r2SCAN+rVV10 gives the reaction Si-N + NH3 → Si-NH2 + H-N of one molecule with one Si-N bond in amorphous Si4O5N2 (at one 1.81 Å bond picked for a low transition state, with the attacked Si bonded to 2 O and 2 N, and the leaving N to 3 Si at angles of 86° and 150° to the bond, with the molecule beside it, before it reacts) (remark: a learned potential made the glass; other bonds change too) an interatomic distance from the attacked Si center to the leaving-group N of 1.80 Å, a Si–N distance (attacked atom to the molecule's N) of 5.07 Å, a distance of the transferred hydrogen atom from the molecule's nitrogen atom of 1.02 Å and a d(N_leaving–H_transferred) of 5.46 Å. rev-vdW-DF2 predicts that the band of the torsion of OH bonded to Ge (one mode per cell) at the reacting site after the step O-H* + HfCl4 → O-HfCl3* + HCl on (OH + H)/Ge(100)-(2×1) with one pair on every dimer and all pairs oriented alike along the row (1.3 nm² cell) (remark: not checked against measurements; the product may have lower forms) has a surface-normal component of the infrared intensity per cell of 3.0 km/mol. RPBE on rescaled r2SCAN geometries predicts that a self-supporting film (orientation (110), thickness 1.79 nm) of W (Im-3m, No. 229) (8 atomic layers) has a DOS at E_F of 0.607 states/(eV atom). r2SCAN+rVV10 predicts that the short-circuited W(110)/Pca2_1-Hf₀.₅Zr₀.₅O₂(001)/W(110) heterostructure (6 cation planes thick, ordered alloy, bcc W strained to fit the film, abrupt single-domain model, polarization counted from cubic fluorite, at the interface that the polarization points toward) (remark: not checked against measurements) has a Hf(film)–W(electrode) contacts per unit interface area of 15.1 per nm², a length of the shortest contact between hafnium in the film and tungsten in the electrode of 2.84 Å and an average Hf(film)–W(electrode) contact distance of 3.29 Å. r2SCAN with half a core hole predicts that the O atom (of those within 4 Å) whose 1s level changes most at an O vacancy (charge 0) in amorphous In-Ga-Zn oxide (In:Ga:Zn = 10:1:1) (remark: such values missed their lab check; a learned potential made the glass; most sites may ionize in a larger cell; some sites include a lasting rearrangement of the glass) has a first-moment (centroid) shift ΔE of the O K-edge absorption versus the same atom in the defect-free host, mean for 14 sites of -0.29 eV, an O K-edge XAS center-of-mass shift relative to the same atom with no defect (bottom of the range over 14 sites) of -0.74 eV, a change in centroid energy of an atom's O K-edge absorption on introducing the defect, highest of 14 sites of -0.03 eV, an O K-edge NEXAFS centroid shift scatter (1σ, N = 14 sites) of 0.24 eV, an average shift in the center of gravity of the O K-edge absorption relative to the same atom without the defect (3 sites with 2 In and 1 Ga nearest neighbors) of -0.17 eV and a shift of the centroid of the O K-edge absorption (relative to the same atom without the defect, mean over the 5 sites where it's bonded to 4 In) of -0.32 eV. ωB97X-D3(BJ) gives the vapor-phase conversion of RhH(CO)₄ and OH into Rh(CO)₄ and H₂O by an abstraction mechanism a first product's Hirshfeld charge on rhodium of 0.12 e, a length of the new oxygen–hydrogen bond in the second reaction product of 0.96 Å, a Mayer bond order of the new O-H bond in the second product of 1.00 and a Hirshfeld charge of the oxygen atom in the second product of -0.33 e. PBEsol on r2SCAN+rVV10 geometries predicts that a periodic (001) heterostructure of alternating B1-phase SrO and BaO layers (2 and 2 cation planes in turn, stress-free, space group P4/nmm, pseudocubic axes a ≤ b) (remark: not checked against measurements) has an average strontium Born charge along a of 2.38 e, an avg. Sr Born effective charge (BEC, bb component) of 2.38 e, an average Born effective charge of Sr along the c axis of 2.53 e, an average barium Born charge along a of 2.87 e, an avg. Ba Born effective charge (BEC, bb component) of 2.87 e and an average Born effective charge of Ba along the c axis of 2.59 e. r2SCAN+rVV10//rev-vdW-DF2 predicts that the reaction Pt(CH3)(Cp)* → Pt(CH3)* + (Cp)* on Si-terminated PtSi(011) (axes b < a < c) (remark: this method puts whole depositions too far uphill; the surface itself rearranges) has an energy of reaction with all species adsorbed separately of -0.32 eV. rev-vdW-DF2 predicts that the reaction cyclo[C(CCH2)CHCHCHCH]* → cyclo[C(C)CHCHCHCH]* + CH2* on Ni-terminated δ-Ni2Si(100) (axes b < a < c) (remark: not checked against measurements) has an energy of reaction with all species adsorbed separately of 0.80 eV. HSE06//r2SCAN+rVV10 predicts that hydroxylated α-phase Al₂O₃(0001) with 15.3 bridging OH per nm², after replacing 10.2 OH per nm² with Cl (1.37 nm² cell) (remark: a rebuilt layer, which a real surface needn't reach) has a ΔE_vac vs. the unmodified surface (referenced to the potential deep in the slab) of 3.20 eV. HSE06-D3(BJ)//r2SCAN+rVV10 predicts that the etch step (*O)2SiF2 + ClF3(g) → (*O)SiF3 + *OClF2 (ClF3 breaking the Si-O back bond; once the site has reacted with 1 HF) on α-cristobalite SiO2(101) with 4.9 F per nm² (1.63 nm² cell) (remark: r2SCAN+rVV10 missed its lab check on barriers; a lower path may exist; other bonds change too) has an E_a (reverse) of 0.85 eV. r2SCAN+rVV10 predicts that Gd-doped tetragonal (P42/nmc) ZrO₂ with Gd on 12.5% of cation sites and compensating vacancies on 3.12% of O sites (clamped to the polar phase's (111) plane at -2% biaxial strain, in its own lowest orientation, one quasi-random Zr28Gd4O62 cell) (remark: not checked against measurements; the tetragonal cell is distorted, and is tetragonal only on average) has a direction-averaged optical permittivity of 4.97. harmonic transition-state theory on r2SCAN+rVV10//rev-vdW-DF2 predicts that Ta(CH₃)Cl₄(a) + H(a) → TaCl₄(a) + CH₄(a) on Al₃Ta(110) (Al-terminated) (remark: the same calculation in rev-vdW-DF2 missed its lab check on barriers; the program warned about an electronic state) has a lg(k_rev/s⁻¹) at 300 °C, site-normalised, unit coverages of -5.8. PBE0-D3(BJ) predicts that the gas-phase reaction GeH2Cl2 → GeH2Cl + Cl has a reactant Ge-Cl distance to the leaving group of 2.137 Å, a total Wiberg-Mayer bond order to the dissociating ligand of 0.90, a relaxed force constant of the bond that breaks of 257 N/m, a Bader charge of the leaving ligand in the reactant of -0.56 e and a non-ZPE-corrected dissociation energy to fragments in their unrelaxed geometries of 404 kJ/mol. transition-state theory on rev-vdW-DF2//r2SCAN+rVV10 predicts that HfCl4 adsorbed on a full inhibitor layer of aniline (bound by aniline + OH* → C6H6N* + H2O; 2.7 per nm²), less one molecule per cell, on amorphous MoO3 with 4.1 OH per nm² (a model of molybdenum's native oxide) (1.46 nm² cell) (remark: not checked against measurements; one patch of a glass that a learned potential made; with estimated vibrations) has an Arrhenius activation energy of molecular desorption at 250 °C of 1.14 eV, a log10(k_des/s⁻¹) for molecular desorption at 150 °C of 4.2, a log10(k_des/s⁻¹) for molecular desorption at 250 °C of 6.9 and a log10(k_des/s⁻¹) for molecular desorption at 350 °C of 8.6. ωB97M(2)//PBE0-D3(BJ) predicts that the gas-phase reaction SMe2 → SMe + Me (remark: not checked against measurements) has a BDE_298 of 308.9 kJ/mol. r2SCAN-D4/SMD//B3LYP-D4 predicts that aqueous-phase H₃O⁺-mediated hydrolysis of the P–O linkage in phosphosilicate glass modeled as the PO(OH)₂-OPO(OH)₂ cluster (3 further explicit waters, etchant at 1 mol/L, associative path) (remark: this method missed its lab check; the change with temperature is unreliable; probably too high, as the hydronium must stay beside the bond) has a log10 of the Eyring rate constant per bond (s⁻¹) at 80 °C and 1 M etchant of 0.0 and a log10 of the Eyring rate constant per bond (s⁻¹) at 160 °C and 1 M etchant of 1.3. GGA-PBEsol predicts that manganese impurity at the CSL Σ5 (210)[001] symmetric tilt boundary in fcc copper (one solute atom per 0.86 nm²) (remark: the same calculation in r2SCAN missed its lab check) has a solute binding energy at the most stable site relative to a substitutional site in bulk Cu, negative if bound of -0.17 eV. CCSD(T)//ωB97X-D3(BJ) gives the gas-phase dissociative electron attachment e⁻ + MoMe(CO) → Mo(CO)⁻ + CH3 (remark: not checked against measurements; a ground state's spin is unsure) a minimum energy thermochemically required for the reaction at 0 K of 1.62 eV. r²SCAN gives Zn on Ru's site in RuAl (Pm-3m) (rich limits set by the pure elements or spontaneous vacancies, ignoring other compounds) (remark: not checked against measurements) a dissolution energy of Zn from bulk Zn (Ru-rich) of 0.32 eV and a dissolution energy of Zn from bulk Zn (Al-rich) of -1.11 eV. CCSD(T)//PBE0-D3(BJ) predicts that the gas-phase reaction CoCp(vtms)(CO) → CoCp(CO) + SiMe3(vinyl) (vtms: vinyltrimethylsilane) (remark: a large T1 diagnostic) has a BDE_298 of 158.5 kJ/mol. r2SCAN+rVV10 predicts that the reaction OH* + EtSH → SEt* + H2O (surface group's replacement) on hydroxylated monoclinic ZrO₂(-111) with 4.5 bridging OH/nm² (1.33 nm² cell) (remark: not checked against measurements; no saddle was found; the barrier from the intact adsorbed state is unknown; the product isn't quite the equation's) has an activation energy from the start of the reaction path of 0.00 eV and an effective energy barrier including the desorption step (largest climb from any state to any later state) of 1.09 eV. DFT-LDA gives wurtzite GaN alloyed with Sc at 8.33% of the cation sites ((0001) film at +2% biaxial strain, one quasi-random Ga44Sc4N48 cell) (remark: not checked against measurements) a static relative permittivity ε_r normal to c at constant strain of 10.63 and an ε_33^S (static) of 11.83. GGA-PBEsol predicts that HfO₂ in the monoclinic P21/c phase with Ce on 6.25% of cation sites, the dopants occupying adjacent cation planes in turn, planes perpendicular to the polar-phase b axis (stress-free, Hf30Ce2O64 cell) has a min(a_pc, b_pc, c_pc) of 5.127 Å, a b_pc (a_pc ≤ b_pc ≤ c_pc) of 5.198 Å and a longest pseudocubic lattice constant of 5.290 Å. HSE06 on r2SCAN+rVV10 geometries gives zinc blende GaN with Ca on 4.17% of the cation sites and Ti on 4.17% of the cation sites (stress-free, one quasi-random Ga44Ca2Ti2N48 cell) (remark: not checked against measurements) a relative energy with respect to the wurtzite phase of 36.5 meV per formula unit. transition-state theory on rev-vdW-DF2//r2SCAN+rVV10 predicts that the reaction [C5H7O2]* + HfCp2Me2 → Me* + [C5H7O2]Hf(C5H5)2Me* (HfCp2Me2 = bis(cyclopentadienyl)dimethylhafnium) at a full inhibitor layer of acetylacetone (enol) (bound by Hacac + OH* → C5H7O2* + H2O; 3.3 per nm²), less one molecule per cell, on a-HfO₂ with an OH site density of 6.7 sites/nm² (1.19 nm² cell, gas at 10 Pa) (remark: not checked against measurements; a product has no bond to the surface, and might desorb; an unconfirmed saddle; one patch of a glass that a learned potential made; with estimated vibrations) has a log10 k_r (reverse reaction, k_r in s⁻¹) at 250 °C of 4.6. HSE06 on r2SCAN geometries predicts that an In atom (bonded to 6 O; 3.64 Å from the defect) at an O vacancy (charge 0; the missing O was bonded to 4 Zn; nearest metals Zn at 1.5 Å, Zn at 1.9 Å, Zn at 2.2 Å, Zn at 2.3 Å and Zn at 3.3 Å) in amorphous In-Zn mixed oxide with a molar In-to-Zn ratio of 1:3 (remark: such values missed their lab check, which had only other elements; a learned potential made the glass; includes a lasting rearrangement of the glass) has a ¹¹⁵In quadrupolar coupling constant C_Q of -134 MHz. r2SCAN-D4//ωB97X-D3(BJ) predicts that gaseous SiF4(thf) (name: tetrafluoro(tetrahydrofuran)silicon) (remark: not checked against measurements; the ion is at best metastable; a dipole-bound anion wouldn't show in this basis) has an AEA (anion consists of loosely bound fragments) of -0.13 eV. HSE06-D3(BJ)//r2SCAN+rVV10 gives the reaction O-H* + Ti(NMe2)4 → O-Ti(NMe2)3* + HNMe2 (Ti(NMe2)4 = tetrakis(dimethylamido)titanium) at a full inhibitor layer of butanethiol (bound by BuSH + OH* → C4H9S* + H2O; 2.7 per nm²) on amorphous TiO2 with 4.1 OH per nm² (1.46 nm² cell) (remark: not checked against measurements; a surface atom is drawn up, over an unknown barrier; one patch of a glass that a learned potential made; the separated products may be too high) a ΔE_rxn (separated reactants → separated products) of -0.75 eV. optB88-vdW//rev-vdW-DF2 predicts that CH₃NH₂(ads) → CH₃(ads) + NH₂(ads) on Si-terminated t-WSi₂(112) (remark: the same calculation in rev-vdW-DF2 missed its lab check) has an activation energy (E_a) relative to the adsorbed reactant state of 1.53 eV and an apparent activation barrier, referenced to the gas-phase reactant of 0.26 eV. optB88-vdW//rev-vdW-DF2 gives the formation of solid rhodium from RhF₆(g) and 3/4 Si₂H₆(g) with release of 3/2 SiF₄(g) and 9/4 H₂(g) (remark: this method missed its lab check, putting depositions too far uphill) a reaction energy (electronic) of -15.07 eV, a Gibbs free energy of reaction at 200 °C and 1 bar partial pressure of each gas of -16.11 eV, a Gibbs free energy of reaction at 300 °C and 1 bar partial pressure of each gas of -16.31 eV and a Gibbs free energy of reaction at 400 °C and 1 bar partial pressure of each gas of -16.51 eV. rev-vdW-DF2//r2SCAN+rVV10 gives F-covered TiN(100) at a coverage of 11.2 F atoms/nm², starting from the clean surface (0.71 nm² cell) (remark: the slab may be too thin) a work function Φ of 7.32 eV and a Δφ vs. the unmodified surface of 4.14 eV.